First-principles data

DFT-HSE06 gives CH3 on Se's site in free-standing monolayer 2H-WSe2 (remark: the same atoms are lower as another defect; a lower bound, as the guest's own compounds aren't counted; not checked against measurements) an E_f (q = 0), W-rich, μ_C from graphite and μ_H from H₂ gas of 2.19 eV and an E_f (q = 0), Se-rich, μ_C from graphite and μ_H from H₂ gas of 3.16 eV.
r2SCAN+rVV10 predicts that Cu on N's site in free-standing monolayer h-BN (remark: not checked against measurements) has a formation energy when neutral (from fcc Cu and N2 gas) of 9.11 eV.
r2SCAN+rVV10 gives Ti_Mo–H_ad complex in free-standing monolayer 2H-MoS₂ (remark: the same atoms are lower as another defect; a lower bound, as the guest's own compounds aren't counted; not checked against measurements) a Mo-rich formation energy of the neutral defect, with Ti and H chemical potentials set by hcp Ti and gaseous H₂ of -0.11 eV and a S-rich formation energy of the neutral defect, with Ti and H chemical potentials set by hcp Ti and gaseous H₂ of -2.89 eV.
rev-vdW-DF2 gives Ta on Mo's site beside a vacancy of Se in free-standing monolayer 2H-MoSe2 (remark: a lower bound, as the guest's own compounds aren't counted; not checked against measurements) a neutral defect formation energy (Mo-rich, Ta from bcc Ta) of 1.49 eV and a neutral defect formation energy (Se-rich, Ta from bcc Ta) of 0.56 eV.
rev-vdW-DF2 gives chlorine ad-atom on a single freestanding sheet of 2H-phase WS₂ (remark: not checked against measurements) a neutral defect formation energy referenced to Cl₂ gas of 0.47 eV.
rev-vdW-DF2 gives O interstitial within a freestanding 2H-MoTe₂ monolayer (remark: not checked against measurements) a neutral defect formation energy referenced to O₂ gas of -0.84 eV.
DFT-HSE06 predicts that Sn on In's site beside a vacancy of Se in free-standing monolayer InSe (remark: not checked against measurements) has a formation energy when neutral (from α-Sn, solid In and solid Se) of 3.20 eV.